Calculated properties

## Ru4WV5 (P4/mmm), (101)-oriented surface, 11.7 Å film
LDA results
remark: doubtful: it includes the strain energy of another functional's geometry
surface energy: 3.53 J m-2

## K2NiF4-type dicalcium silicate, lutetium-for-calcium substitution (Lu_Ca), 1 in 10
r2SCAN results
length of lattice vector a: 3.551 Å
unit cell dimension c: 11.68 Å
⟨dNN⟩ (dopant site, 9-fold coordination): 2.422 Å
volumetric strain based on volume per atom: -0.496 %

## CoAuF6 (P-1), sheet, 2 layers
r2SCAN results
EA: 7.33 eV

## CuNa5O2S (P4/mmm), magnesium-for-copper substitution (Mg_Cu), 1 in 4
r2SCAN results
substitution energy E_sub: -0.54 eV

## Sr2FeNiO6 (Fm-3m), neutral Ni-on-Fe antisite, 40-atom cell
vdW-DF results
average DOS within approximately ±0.4 eV of the Fermi level: 0.742 states/eV per atom
highest spin moment of any atom: 2.597 Bohr magnetons

## Co2GaGe (Fm-3m), neutral Ga vacancy, 32-atom cell, from the pure elements
PBEsol results
remark: doubtful
defect formation energy: 0.98 eV

## niobium tetratelluride (C2/c), cobalt-for-niobium substitution (Co_Nb), 1 in 6
PBEsol+DMFT results
highest long-lived on-site d-electron moment in the paramagnetic (PM) phase: 2.500 Bohr magnetons
instantaneous d-shell moment (maximum over sites): 2.648 Bohr magnetons

## In5Ga3Te2Se6 (Cm)
PET-OMAD-S+D3(BJ) (machine-learned potential) results
lowest zone-centre optic mode frequency (negative when imaginary): 32.18 cm⁻¹

## Pt9MnZr2 (P4/mmm), neutral zirconium-on-platinum antisite (Zr_Pt) (site 1 of 4), 24-atom cell
PBEsol results
average DOS within approximately ±0.4 eV of the Fermi level: 0.406 states/eV per atom
spin polarization around the Fermi energy: -1.88 %
total magnetization of the cell: 8.442 Bohr magnetons
highest spin moment of any atom: 3.714 Bohr magnetons

## Mg2HgCd3O6 (P1)
r2SCAN results
me*: 0.20 m_0

## Pt9Fe2V (P4/mmm)
PBEsol results
average DOS within approximately ±0.4 eV of the Fermi level: 1.100 states/eV per atom
spin polarization around the Fermi energy: -21.26 %
highest spin moment of any atom: 3.341 Bohr magnetons

## Cd2SSe (I-42d), (110) surface, 6.3 Å film
vdW-DF-cx results
theoretical Eg: 1.78 eV